{"formula": "OsSe2", "sg": "Pa-3", "xc": "r²SCAN", "magnetic moment [Bohr magnetons per atom]": 0.00}
{"formula": "monoclinic Cd1 N6 Zr4", "sg": "C2/m", "xc": "PBEsol", "magnetic moment [Bohr magnetons per atom]": 0.00}
{"formula": "monoclinic Au1 Ge2 Pd8", "sg": "C2/m", "xc": "r²SCAN", "magnetic moment [Bohr magnetons per atom]": 0.00}
{"formula": "monoclinic Na1 Sb4 Tl1", "sg": "C2", "xc": "r²SCAN+rVV10", "magnetic moment [Bohr magnetons per atom]": 0.00}